Simulation summary

| compound | space group | case | method | remark | result | measured |
|---|---|---|---|---|---|---|
| PbBi$_3$Te$_2$ | P$\bar{3}$m1 | - | r2SCAN+rVV10, from the optical spectrum | - | plasma energy of the free electrons 6.08 eV | - |
| La$_3$Au$_3$Bi$_2$Sb$_2$ | I2$_1$3 | - | HSE06 | - | theoretical band gap 0.80 eV | - |
| Nd$_3$WCr$_2$B$_{12}$(110) | Cmmm | - | r2SCAN | - | work function 3.78 eV | - |
| germanium monosulfide | P2$_1$/m | - | HSE06 | - | theoretical band gap 0.64 eV | GeS (orthorhombic, Pnma): band gap = 1.65 eV (direct) |
| delta-tantalum nitride(110) | Fm$\bar{3}$m | - | r2SCAN | perhaps lowered by a distortion | surface energy 1.62 J/m2 | - |
| TiVC$_2$(20$\bar{2}$1) | P6$_3$/mmc | - | r2SCAN | - | surface energy 2.37 J/m2 | - |
| ScHfCN | P4/mmm | - | Meep, on r2SCAN | - | wire-grid extinction ratio at 248 nm 35.3 dB; wire-grid transmittance at 248 nm 44 % | - |
| MnTi$_2$O$_6$ | Pnnm | - | r2SCAN | - | magnetic moment 0.00 μB/atom | - |
| scandium bromide | R$\bar{3}$ | - | r2SCAN+rVV10 | - | magnetic moment 0.00 μB/atom | - |
| LiYGe$_2$Se$_4$(22$\bar{1}$) | Cm | - | r2SCAN | - | surface energy 0.35 J/m2 | - |
| CuZn$_2$GaS$_4$(011) | P222$_1$ | - | r2SCAN | - | surface energy 0.55 J/m2 | - |
| SbSiTe3 | R-3, No. 148 | - | r2SCAN+D3 | - | exfoliation energy 17.7 meV/Å² | - |
| BaNi$_9$P$_5$ | P6$_3$/mmc | - | r2SCAN | - | theoretical band gap 0.00 eV | - |
| Fe$_4$Ni$_3$Cu | I4/mmm | - | r2SCAN | - | density 8.50 g/cm³; energy above competing phases 36 meV/atom; cohesive energy 4.61 eV/atom; states at Fermi level 0.52 per eV per atom | - |
| Ti2V5C4N3 | R-3m | spin-orbit: if heavy | phonons alone in r2SCAN, at 300 K | - | phonon-limited resistivity at 300 K 86.55 μΩ cm; mean free path of electrons at 300 K in r2SCAN, with any correction for spin-orbit coupling 4.4 nm | - |
| Ta$_{10}$Sb$_5$As$_2$Te | Pm | - | r2SCAN+rVV10 | - | density 12.36 g/cm³; energy above competing phases 8 meV/atom; cohesive energy 6.22 eV/atom; states at Fermi level 0.37 per eV per atom | - |
| ScNb$_5$C$_6$ | P$\bar{3}$m1 | - | r2SCAN | - | bulk modulus 284 GPa | - |
| LiHfPtTl | F$\bar{4}$3m | - | r2SCAN+rVV10 | - | magnetic moment 0.00 μB/atom | - |
| HfB$_2$O$_5$ | P1 | - | HSE06 | - | theoretical band gap 6.40 eV | - |
| MgAlPS | R3m | - | r2SCAN | - | volume 21.5 Å³/atom | - |
| L12 MnNi3 | Pm-3m | - | r2SCAN | - | density 8.59 g/cm³; energy above competing phases -33 meV/atom; cohesive energy 4.48 eV/atom; states at Fermi level 0.44 per eV per atom | - |
| TaPdPt2 | I4/mmm | - | r2SCAN | - | formation energy -0.72 eV/atom | - |
| Ba3Sr2In2Se6 | R-3m | - | HSE06 | - | theoretical least direct gap 1.81 eV | - |
| NdBi$_2$(001) | Cmcm | - | r2SCAN+rVV10 | - | work function 3.90 eV | - |